Formula; System; Functional; Remark; C 1s CLS (reference: C coordinated to 3 H and 1 N in a free Zr(NMe2)4 molecule) [eV]
hydroxylated α-cristobalite SiO2(101) (single silanols, 4.9 OH/nm²); "C atom (in C4H13N2OZr; bonded to 3 H and N; C-N 1.45 Å) of the adsorbed product of the step O-Zr(NMe2)3* + H2O → O-Zr(NMe2)2(OH)* + HNMe2 (earlier: Zr(NMe2)4 binds at O-H and loses NMe2 as HNMe2), θ = 0.61 nm⁻²"; HSE06 ΔSCF on r²SCAN+rVV10 geometries; "not checked against measurements; the product may have lower forms"; 0.64